First-principles data

We ran r2SCAN+U on MoNi6O9 (R-3) and found that its formation enthalpy is -1.3 eV per atom.

We ran r2SCAN+rVV10 on In2TeS5 (P-1) and found that its formation enthalpy is -0.4 eV per atom.

When CrAlPtSe4 (P3m1) is calculated with r2SCAN+rVV10, the formation enthalpy is -0.7 eV per atom.

When Mg14Cd4Ni3O21 (C2/m) is calculated with r2SCAN+U, the formation enthalpy is -2.4 eV per atom.

When Mo3WN6 (P-62m) is calculated with r2SCAN meta-GGA, the formation enthalpy is -0.5 eV per atom.

We ran r2SCAN meta-GGA on Ga2RuO5 (C2/c) and found that its formation enthalpy is -1.7 eV per atom.

When FeN (Cmcm) is calculated with r2SCAN meta-GGA, the formation enthalpy is 0.0 eV per atom.

We ran r2SCAN meta-GGA on AlGa3Au2 (C2221) and found that its formation enthalpy is -0.2 eV per atom.

We ran r2SCAN+U on Fe10V9O30 (P1) and found that its formation enthalpy is -2.1 eV per atom.

When Nb2CrN3 (P-62m) is calculated with r2SCAN meta-GGA, the formation enthalpy is -1.1 eV per atom.

When IrY2O5 (P-1) is calculated with r2SCAN meta-GGA, the formation enthalpy is -2.7 eV per atom.

We ran r2SCAN meta-GGA on Sn2RuSc (P4/nmm) and found that its formation enthalpy is -0.4 eV per atom.

When Ta3Al3Bi4 (Cm) is calculated with r2SCAN+rVV10, the formation enthalpy is -0.1 eV per atom.

We ran r2SCAN meta-GGA on Ti2Sc2O7 (Amm2) and found that its formation enthalpy is -3.5 eV per atom.

When Fe9O10 (P-1) is calculated with r2SCAN+U, the formation enthalpy is -1.5 eV per atom.

When Sc2Se3 (Fddd) is calculated with r2SCAN meta-GGA, the formation enthalpy is -2.0 eV per atom.